## Zn3Ti2O7 (space group Cmc21, No. 36)
r2SCAN results
phonon cutoff frequency: 758 cm-1
arithmetic mean of the phonon frequencies: 339 cm-1
Debye temperature from the mean phonon frequency: 651 K
width of the largest phonon bandgap: 0 cm-1
zero-point energy: 63.1 meV/atom
specific heat cv at 298 K: 0.580 J g⁻¹ K⁻¹

## La2WN4 (space group Fddd)
r2SCAN results
phonon cutoff frequency: 913 cm-1
arithmetic mean of the phonon frequencies: 336 cm-1
Debye temperature from the mean phonon frequency: 644 K
width of the largest phonon bandgap: 153 cm-1
zero-point energy: 62.4 meV/atom
specific heat cv at 298 K: 0.263 J g⁻¹ K⁻¹